DFT results

| Formula | System | Theory | Remark | Result |
|---|---|---|---|---|
| chain-C6 adsorbed on Ru(0001) | chain-C6: a chain of bare carbon atoms | optB88-vdW//rev-vdW-DF2 | the same calculation in rev-vdW-DF2 missed its lab check | formation energy w.r.t. CH₄(g) + H₂(g) 9.26 eV |
| SiHOCH(CH2N(CH3)2)(CH3) adsorbed on Ni/Si-terminated NiSi(010) (axes b < a < c) | - | rev-vdW-DF2 | this method missed its lab check | formation energy w.r.t. CH₄(g), NH₃(g), H₂O(g), SiH₄(g) and H₂(g) 1.93 eV |